When orthorhombic Pt3Si (r2SCAN-relaxed structure, c < a < b) is calculated with LAK, the ballistic conductance per area (across the (111) plane) is 0.258 ×10¹⁵ S/m². We ran PBEsol on RhTaP (#62) (r2SCAN-relaxed structure, b < a < c) and found that its ballistic conductance per area (across the (001) plane) is 0.495 ×10¹⁵ S/m², its ballistic conductance per area (across the (100) plane) is 0.481 ×10¹⁵ S/m², its ballistic conductance per area (across the (010) plane) is 0.495 ×10¹⁵ S/m², its ballistic conductance per area (across the (110) plane) is 0.487 ×10¹⁵ S/m², its ballistic conductance per area (across the (101) plane) is 0.479 ×10¹⁵ S/m² and its ballistic conductance per area (across the (011) plane) is 0.499 ×10¹⁵ S/m². We ran r²SCAN on In2PdLi (#225) (r2SCAN-relaxed structure) and found that its ballistic conductance per area (across the (001) plane) is 0.603 ×10¹⁵ S/m², its ballistic conductance per area (across the (110) plane) is 0.614 ×10¹⁵ S/m² and its ballistic conductance per area (across the (111) plane) is 0.640 ×10¹⁵ S/m². We ran LAK on AuCu3-type Sn3Y (remark: not checked against measurements) and found that its ballistic conductance per area (across the (001) plane) is 0.859 ×10¹⁵ S/m², its ballistic conductance per area (across the (110) plane) is 0.825 ×10¹⁵ S/m², its ballistic conductance per area (across the (111) plane) is 0.817 ×10¹⁵ S/m² and its ballistic conductance per area (mean over all planes) is 0.837 ×10¹⁵ S/m². We ran r2SCAN with spin–orbit coupling on Ba3Al2Sn2 (Immm) (r2SCAN structure, axes a < b < c) and found that its ballistic conductance per area (across the (001) plane) is 0.0455 ×10¹⁵ S/m², its ballistic conductance per area (across the (100) plane) is 0.196 ×10¹⁵ S/m², its ballistic conductance per area (across the (010) plane) is 0.149 ×10¹⁵ S/m², its ballistic conductance per area (across the (110) plane) is 0.187 ×10¹⁵ S/m², its ballistic conductance per area (across the (101) plane) is 0.192 ×10¹⁵ S/m² and its ballistic conductance per area (across the (011) plane) is 0.145 ×10¹⁵ S/m². We ran PBEsol on PtLa (#63) (remark: not checked against measurements) and found that its ballistic conductance per area (across the (111) plane) is 0.735 ×10¹⁵ S/m² and its ballistic conductance per area (mean over all planes) is 0.683 ×10¹⁵ S/m². We ran HSE06 on Co6LiGe6 (#191) (r2SCAN-relaxed structure) and found that its ballistic conductance per area (across the (0001) plane) is 0.836 ×10¹⁵ S/m², its ballistic conductance per area (across the (10-10) plane) is 0.216 ×10¹⁵ S/m², its ballistic conductance per area (across the (11-20) plane) is 0.218 ×10¹⁵ S/m² and its ballistic conductance per area (across the (10-11) plane) is 0.469 ×10¹⁵ S/m². We ran PBEsol on PbCdNa2 (#216) (r2SCAN-relaxed structure) and found that its ballistic conductance per area (across the (001) plane) is 0.198 ×10¹⁵ S/m², its ballistic conductance per area (across the (110) plane) is 0.188 ×10¹⁵ S/m² and its ballistic conductance per area (across the (111) plane) is 0.189 ×10¹⁵ S/m².